First-principles data

According to HISS, Ti₂WZr (P4/mmm) has a calculated VBM–CBM gap of 0.0 eV.